Calculated properties

| Formula | Symmetry | System | Method | Remark | Result | measured |
|---|---|---|---|---|---|---|
| Sr8PdN4 | R-3m | - | r2SCAN | - | λ × mean-squared phonon energy from r2SCAN (SOC correction included, if any) 65 meV²; logarithmic moment ω_log of the Eliashberg spectral function at the r2SCAN level, after any spin-orbit correction 11.1 meV | - |
| tetragonal tantalum telluride (Ta3Te2) | I4/mmm | - | vdW-DF3-opt2 | - | mean atomic volume 22.2 Å³ per atom | - |
| tetragonal MgAl2GeN4 | I-42m | - | the Wannier-Mott model (on r2SCAN's masses and permittivity) | by the Wannier-Mott model | calculated exciton binding energy included in the optical gap 0.16 eV | - |
| monoclinic AgIn2AsTe2 | Cc | (101) facet | r2SCAN+rVV10 | - | E_surf 0.45 J m⁻² | - |
| cubic potassium thioantimonite | P2_13 | (111) facet | r2SCAN+rVV10 | - | E_surf 0.40 J m⁻² | - |
| LiNbO3-type magnesium metastannate | - | - | DD-r2SCANH with spin-orbit coupling | - | difference between the lowest direct and fundamental band gaps (E_dir − Eg) in DD-r2SCANH 0.11 eV | - |
| tetragonal copper manganese indium selenide (CuMnInSe3) | P-4 | - | r2SCAN+rVV10 | - | bulk elastic modulus 61 GPa | - |
| orthorhombic platinum silicide (Pt3Si2) | Cmcm | (131) facet | r2SCAN | - | E_surf 1.39 J m⁻² | - |
| hexagonal tantalum vanadium gold carbide (Ta2V2AuC3) | P6_3/mmc | - | r2SCAN | the magnetic order is undecided | net spin moment 0.00 μB/atom | - |
| orthorhombic intermetallic La2Ni2Ag | Cmmm | (061) facet, NSP calculation | r2SCAN | - | E_surf 0.90 J m⁻² | - |
| monoclinic lanthanum nickel osmium oxide (La2NiOsO6) | P2_1/c | (11-3) facet | r2SCAN | - | E_surf 1.32 J m⁻² | - |
| orthorhombic thorium cadmium carbide (Th3Cd2C) | Cmmm | (130) facet | r2SCAN | - | E_surf 1.14 J m⁻² | - |
| YVO4 | I41/amd | - | HSE06 | - | calculated VBM–CBM gap 4.59 eV | optical gap = 4.0 eV (absorption edge, approximate) |
| orthorhombic intermetallic SrInBi | Pnma | - | r2SCAN | - | rigidity modulus 12 GPa; Young's modulus of elasticity 33 GPa | - |
| tetragonal strontium lanthanum telluride (SrLa2Te4) | I-42d | - | r2SCAN | - | net spin moment 0.00 μB/atom | - |
| Sc4Ga4O11 | P1 | - | r2SCAN | - | rigidity modulus 71 GPa; Young's modulus of elasticity 182 GPa | - |